First-principles data

Compound	Case	Functional	Remark	Result
amorphous indium gallium zinc oxide with an atomic ratio of In:Ga:Zn = 1:3:6	O atom (bonded to 1 Ga and 3 Zn; to 1 Ga and 2 Zn without the defect; 3.19 Å from the defect) at interstitial H (charge +1; as a hydroxyl; nearest metals Zn at 2.4 Å, Zn at 2.4 Å, Zn at 2.6 Å, Ga at 2.8 Å and Zn at 2.8 Å)	LAK on r2SCAN geometries	such values missed their lab check; a learned potential made the glass; includes a lasting rearrangement of the glass	¹⁷O quadrupolar coupling constant C_Q -2.95 MHz
amorphous In-Ga oxide (In:Ga = 1:5)	O atom (bonded to 3 Ga; to 1 In and 3 Ga without the defect; 2.58 Å from the defect) at interstitial H (charge -1; as a hydroxyl; nearest metals Ga at 2.3 Å, Ga at 2.6 Å, In at 2.7 Å, Ga at 2.8 Å and Ga at 3.1 Å)	r²SCAN	such values missed their lab check; a learned potential made the glass; metals trap two of the electrons, and in HSE06 such forms are almost never as stable as charge +1	¹⁷O quadrupolar coupling constant C_Q 4.93 MHz; asymmetry parameter η of the electric field gradient tensor 0.50
amorphous indium gallium zinc oxide with an atomic ratio of In:Ga:Zn = 1:4:1	O atom (bonded to 3 Ga; 3.43 Å from the defect) at an O vacancy holding one H (charge +1; as H on metal; the missing O was bonded to 2 Ga and 1 Zn; nearest metals Ga at 1.7 Å, Ga at 2.2 Å, Zn at 2.7 Å, Ga at 2.9 Å and Ga at 3.5 Å)	LAK on r2SCAN geometries	such values missed their lab check; a learned potential made the glass	¹⁷O quadrupolar coupling constant C_Q 4.78 MHz
amorphous In-Ga-O with In:Ga = 1:1	O atom (bonded to 1 In and 3 Ga at 1.94 to 2.25 Å), melt-quench model no. 8, without defects	r2SCAN with semicore states	such values missed their lab check; a learned potential made the glass	¹⁷O quadrupolar coupling constant C_Q 4.34 MHz
amorphous Ga-Zn oxide (Ga:Zn = 1:2)	O atom (bonded to 1 Ga and 3 Zn at 1.82 to 2.19 Å), defect-free, quenched sample 4	r2SCAN with semicore states	such values missed their lab check; a learned potential made the glass	¹⁷O quadrupolar coupling constant C_Q -2.53 MHz
amorphous indium gallium zinc oxide with an atomic ratio of In:Ga:Zn = 1:2:1	O atom (bonded to 2 In and 2 Zn; 3.98 Å from the defect) at interstitial H (charge -1; as a hydroxyl; nearest metals Zn at 2.2 Å, Ga at 2.2 Å, In at 2.7 Å, Zn at 2.8 Å and Ga at 3.1 Å)	LAK on r2SCAN geometries	such values missed their lab check; a learned potential made the glass; metals trap two of the electrons, and in HSE06 such forms are almost never as stable as charge +1	¹⁷O quadrupolar coupling constant C_Q -2.07 MHz
amorphous In-Ga-O with In:Ga = 2:1	O atom (bonded to 3 In and 1 Ga; 3.90 Å from the defect) at interstitial H (charge -1; as H on metal; nearest metals In at 1.8 Å, In at 2.0 Å, In at 3.0 Å, In at 3.4 Å and Ga at 3.5 Å)	LAK on r2SCAN geometries	such values missed their lab check; a learned potential made the glass; usually not the lowest form at this charge; includes a lasting rearrangement of the glass	¹⁷O quadrupolar coupling constant C_Q -3.05 MHz
amorphous Ga-Zn oxide (Ga:Zn = 1:5)	O atom (bonded to 1 Ga and 2 Zn; to 1 Ga and 3 Zn without the defect; 3.16 Å from the defect) at an O vacancy holding one H (charge -1; as H on metal; the missing O was bonded to 2 Ga and 1 Zn; nearest metals Ga at 1.6 Å, Zn at 2.0 Å, Ga at 2.9 Å, Zn at 3.0 Å and Zn at 3.3 Å)	HSE06 on r2SCAN geometries	such values missed their lab check; a learned potential made the glass; metals trap two of the electrons, and in HSE06 such forms are almost never as stable as charge +1	¹⁷O quadrupolar coupling constant C_Q -3.18 MHz
amorphous indium gallium zinc oxide with an atomic ratio of In:Ga:Zn = 1:3:2	O atom (bonded to 1 In, 1 Ga and 1 Zn at 1.83 to 2.24 Å), melt-quench model no. 8, without defects	r2SCAN with semicore states	such values missed their lab check; a learned potential made the glass	¹⁷O quadrupolar coupling constant C_Q -5.19 MHz
amorphous In-Ga-O with In:Ga = 3:1	O atom (bonded to 3 In and 1 Ga; 1.95 Å from the defect) at an O vacancy (charge +2; the missing O was bonded to 3 In and 1 Ga; nearest metals In at 1.9 Å, In at 2.2 Å, Ga at 2.4 Å, In at 2.6 Å and In at 3.3 Å)	LAK on r2SCAN geometries	such values missed their lab check; a learned potential made the glass	¹⁷O quadrupolar coupling constant C_Q 2.70 MHz
amorphous In-Ga-O with In:Ga = 1:2	O atom (bonded to 1 In and 2 Ga; 2.77 Å from the defect) at an O vacancy (charge +2; the missing O was bonded to 1 In and 3 Ga; nearest metals Ga at 1.8 Å, Ga at 2.3 Å, In at 2.8 Å, Ga at 3.2 Å and Ga at 3.5 Å)	LAK on r2SCAN geometries	such values missed their lab check; a learned potential made the glass	¹⁷O quadrupolar coupling constant C_Q 5.40 MHz
amorphous Ga-Zn-O with Ga:Zn = 5:1	O atom (bonded to 2 Ga and 1 Zn; 2.76 Å from the defect) at an O vacancy with one H 2.4 Å away (charge -1; as H on metal; the missing O was bonded to 3 Ga; the metals nearest to the vacant site are Ga at 1.5 Å, Ga at 1.7 Å, Ga at 2.1 Å, Ga at 3.1 Å and Zn at 3.4 Å)	r²SCAN	such values missed their lab check; a learned potential made the glass; metals trap two of the electrons	¹⁷O quadrupolar coupling constant C_Q 4.60 MHz; asymmetry parameter η of the electric field gradient tensor 0.77
amorphous Ga-Zn-O with Ga:Zn = 2:1	O atom (bonded to 3 Ga at 1.88 to 1.93 Å), melt-quench model no. 5, without defects	r2SCAN with semicore states	such values missed their lab check; a learned potential made the glass	¹⁷O quadrupolar coupling constant C_Q 6.28 MHz
amorphous Ga-Zn oxide (Ga:Zn = 1:1)	O atom (bonded to 2 Ga and 1 Zn at 1.83 to 1.94 Å), defect-free, quenched sample 5	LAK on r2SCAN geometries	such values missed their lab check; a learned potential made the glass	¹⁷O quadrupolar coupling constant C_Q 4.88 MHz
amorphous In-Zn-O with In:Zn = 1:3	O atom (bonded to 4 Zn; 3.19 Å from the defect) at an O vacancy (charge +2; the missing O was bonded to 1 In and 3 Zn; nearest metals Zn at 2.2 Å, Zn at 2.4 Å, Zn at 2.4 Å, In at 2.6 Å and Zn at 3.1 Å)	LAK on r2SCAN geometries	such values missed their lab check; a learned potential made the glass	¹⁷O quadrupolar coupling constant C_Q 2.94 MHz
amorphous indium gallium zinc oxide with an atomic ratio of In:Ga:Zn = 5:1:6	O atom (bonded to 1 In and 3 Zn; 2.86 Å from the defect) at interstitial H (charge -1; as H on metal; nearest metals Zn at 1.7 Å, In at 1.9 Å, Zn at 2.2 Å, Zn at 3.3 Å and In at 3.5 Å)	LAK on r2SCAN geometries	such values missed their lab check; a learned potential made the glass; usually not the lowest form at this charge	¹⁷O quadrupolar coupling constant C_Q -1.78 MHz